DFT results

According to MACE-MPA-0 (machine-learned potential), the neutral point defect v_Ni (site 2 of 2) in FePtNi2 in #139 (48-atom cell, from the pure elements) has a formation energy E_f of 1.5 eV.
According to DFT-LDA, the neutral point defect Ge_Cu (12-fold site) in Ti3Cu4Ge2 in #157 (27-atom cell, from the pure elements) (remark: doubtful: it includes the strain energy of another functional's geometry) has a formation energy E_f of 0.1 eV.
At the TM level, the neutral point defect v_Y in Y2NiAl4Si2 in #139 (36-atom cell, from the pure elements) (remark: doubtful: it includes the strain energy of another functional's geometry) shows a formation energy E_f of 3.5 eV.
According to rev-vdW-DF2, the neutral point defect v_Cu (site 1 of 2) in Cu2HgBr3I in #1 (35-atom cell, from the pure elements) (remark: doubtful: it includes the strain energy of another functional's geometry) has a formation energy E_f of -0.2 eV.
According to HSE06 hybrid DFT, the neutral point defect Xe_i in Hf5IrGa2 in #69 (32-atom cell, from the pure elements) (remark: doubtful: it includes the strain energy of another functional's geometry) has a formation energy E_f of 8.0 eV.
At the SevenNet-0 (machine-learned potential) level, the neutral point defect v_La in LaIrRhSnP in #129 (30-atom cell, from the pure elements) shows a formation energy E_f of 3.5 eV.
According to PET-MAD-S 1.6 (machine-learned potential), a neutral Ca-on-Ba antisite in Ba2Sr2Ca3 in R-3m (28-atom cell, from the pure elements) has a formation energy E_f of 0.0 eV.
According to r2SCAN meta-GGA, a neutral Ta interstitial in K3Ta2PbO9 in P-3m1 (30-atom cell, from the pure elements) (remark: doubtful) has a formation energy E_f of -4.9 eV.
According to r2SCAN+D3(BJ)-ATM, the neutral point defect v_B (site 2 of 5) in Ga2AlB5N8 in #6 (32-atom cell, from the pure elements) (remark: doubtful: it includes the strain energy of another functional's geometry) has a formation energy E_f of 6.5 eV.
At the r2SCAN meta-GGA level, the neutral point defect Ge_Ru in MgRuCoGe in #216 (32-atom cell, from the pure elements) shows a formation energy E_f of 1.7 eV.
At the DFT-LDA level, the neutral point defect v_Sn (site 1 of 2) in PbSnO3 (lead metastannate) in #15 (40-atom cell, from the pure elements) (remark: doubtful: it includes the strain energy of another functional's geometry) shows a formation energy E_f of 6.7 eV.
At the mBEEF level, a neutral B interstitial in YNiGe in Pnma (24-atom cell, from the pure elements) (remark: doubtful: it includes the strain energy of another functional's geometry) shows a formation energy E_f of 1.3 eV.
At the DFT (PBEsol) level, a neutral Sb vacancy (next to 3 Al and 1 Ga) in Ga3AlP2Sb2 in P3m1 (32-atom cell, from the pure elements) shows a formation energy E_f of 2.3 eV.
According to DFT-LDA, the neutral point defect v_S (site 3 of 4) in TaNb2WS8 in #44 (24-atom cell, from the pure elements) (remark: doubtful: it includes the strain energy of another functional's geometry) has a formation energy E_f of 2.9 eV.
According to r2SCAN meta-GGA, a neutral Cs vacancy in CsKS in P4/nmm (24-atom cell, from the pure elements) has a formation energy E_f of 3.1 eV.
According to HSE06 hybrid DFT, the neutral point defect v_In (site 2 of 5) in In5Al3As8 in #8 (32-atom cell, from the pure elements) (remark: doubtful: it includes the strain energy of another functional's geometry) has a formation energy E_f of 4.1 eV.